DFT results

Q: What does r2SCAN+D3(BJ)-ATM give for Sc2SiGeO7 (space group Cm) (-0.75% equibiaxial strain in (001))?
A: The orientationally averaged electronic relative permittivity εr,∞ is 3.450 and the directionally averaged long-wavelength refractive index is 1.857.